Calculated properties

* the Lu vacancy on Lu/Si-terminated CrB-type LuSi(001), ideal cut: RPBE + transition-state theory with r2SCAN vibrations (remark: the same calculation in r2SCAN missed its lab check on pure metals' adatoms; a lower path may exist; this ideal face wouldn't be stable in equilibrium) log10 of the defect diffusion coefficient in cm²/s at 300 °C perpendicular to [100] -24.2, log10 surface mass diffusivity δD [cm³/s], stoichiometric crystal, across [100], 100 °C -55.7, log10 surface mass diffusivity δD [cm³/s], stoichiometric crystal, across [100], 300 °C -39.4, log10 surface mass diffusivity δD [cm³/s], stoichiometric crystal, across [100], 400 °C -34.9
* Cl on O's site in amorphous InGaZnO4 of low density (5.53 g/cm³), at an O site originally bonded to Zn at 2.07 Å, In at 2.09 Å, In at 2.15 Å, Zn at 2.17 Å: r²SCAN (remark: a learned potential made the glass; not checked against measurements; one site in one model; in a larger cell the conduction band may take its electrons) E_CBM - E(+/-) -0.62 eV
* 4H-SiC (P63mc) at a substitutional B doping level of 7.6×10²⁰/cm³ (1.56% of C lattice sites), charge-neutral periodic doping, quasicubic site bonded to 4 silicon atoms, cell fixed to the undoped r2SCAN lattice, dopant site symmetry 3m, no spin-orbit interaction: LAK on r2SCAN geometries (remark: not checked against measurements; another form is close in energy, and other methods may prefer it; its carriers are neither clearly free nor bound; the valence band edge is ill-defined) theoretical mean energy of the minority-spin in-gap impurity band above the valence band maximum 0.17 eV, theoretical minority-spin in-gap impurity band minimum (energy above the VBM) 0.07 eV, theoretical upper limit of the minority-spin band of impurity gap states above the valence-band maximum (VBM) 0.29 eV, occupied fraction of the minority-spin impurity band in the gap 41 %, fraction of the minority-spin in-gap impurity band localized on B 16 %, contribution from the neighbours of B to the impurity band in the band gap (minority spin) 16 %
* rutile SnO₂, defect pair of an In substitutional on Sn and a Nb substitutional on Sn, in the q = 0 charge state: r²SCAN (remark: such values missed their lab check, which had only other elements) tin 3d initial-state core-level shift (CLS) in binding energy with respect to the pristine crystal, for the one atom with the lower value among 2 inequivalent types 4.8 Å from the center of the defect -0.25 eV, initial-state chemical shift of the tin 3d binding energy, referenced to the perfect lattice, for the atom with the higher value of 2 distinct kinds lying 4.8 Å from the centre of the defect 0.11 eV
* amorphous indium gallium oxide with an atomic In:Ga ratio of 1:1, O atom (bonded to 2 In and 2 Ga; 2.51 Å from the defect) at an O vacancy holding one H (charge -1; as H on metal; the missing O was bonded to 3 In and 1 Ga; nearest metals In at 2.0 Å, Ga at 2.1 Å, In at 2.2 Å, In at 2.4 Å and Ga at 3.2 Å): r²SCAN (remark: such values missed their lab check; a learned potential made the glass; it may ionize in a larger cell; metals trap two of the electrons, and in HSE06 such forms are almost never as stable as charge +1) ¹⁷O quadrupole coupling constant (C_Q) 3.20 MHz, asymmetry ηQ of the quadrupole coupling tensor 0.77
* diamond-cubic Ge, substitutional Pb dopant, charge state 0, defect concentration 1×10²⁰ cm⁻³, T = 300 K, within the RTA: HSE06 (partly with r2SCAN force constants) + T-matrix and Boltzmann transport (remark: the same calculation in r2SCAN missed its lab check) ν at 50% cumulative κL 0.99 THz, cutoff phonon mean free path for 50% accumulation of κ_lat 750 nm
* hydroxylated (010) face of beta-Ga₂O₃ bearing 5.8 terminal and 5.8 bridging OH groups per square nanometer, surface O atom (bonded to H and Ga, and to Hf of the adsorbate; 0.3 Å below the adsorbate-free surface's top heavy atom; one of 2 alike) beside the adsorbed product of the step O-H* + Hf(NEtMe)4 → O-Hf(NEtMe)3* + HNEtMe, areal coverage of 0.73 per square nanometer: r2SCAN+rVV10 (remark: the product may have lower forms) d(O–H) 0.96 Å, d(O–Ga) 1.85 Å, substrate–adsorbate bond distance d(O–Hf) 2.30 Å
* amorphous SiO2 with 4.1 OH per nm², band of the Si-O stretch of OH bonded to Si (mixed with the motion of the slab's own bonds; bend of OH bonded to Si; the lower in wavenumber of 2 such; 3 modes per cell) at the reacting site after the step O-H* + HfCl4 → O-HfCl3* + HCl, 1.5 nm² cell: r2SCAN+rVV10 (remark: such values missed their lab check in r2SCAN+rVV10; one small patch, and a learned potential made the glass; the product may have lower forms) harmonic vibrational frequency of the band's lowest mode 967 cm⁻¹, harmonic wavenumber of the highest mode in the band 1000 cm⁻¹, harmonic vibrational frequency for an electric field normal to the surface 987 cm⁻¹, harmonic vibrational frequency (E ∥ surface) 971 cm⁻¹